## Sr₂LaSnO (#123)
r2SCAN results
bulk modulus K: 57 GPa

## Mn4Fe2PbSn (P-4m2)
SevenNet-l3i5 (machine-learned potential) results
remark: not the ground state; doubtful: it relaxed to a cell whose proportions differ from the given one's by over 8%
bulk modulus K: 105 GPa

## MnPt3 (P63/mmc), on the lattice of MnFe3
r2SCAN results
bulk modulus K: 426 GPa

## Fe₃Co₄Si (#141)
MACE-MPA-0 (machine-learned potential) results
bulk modulus K: 213 GPa

## Cr₂Ir₃ (#139)
SevenNet-l3i5 (machine-learned potential) results
bulk modulus K: 289 GPa

## HfTi2Ga4 (Immm)
MACE-MPA-0 (machine-learned potential) results
bulk modulus K: 123 GPa

## SnGe5C2 (Pmm2)
GFN1-xTB (tight binding) results
bulk modulus K: 93 GPa

## RuBi₂AlO₆ (#148)
PBEsol results
bulk modulus K: 160 GPa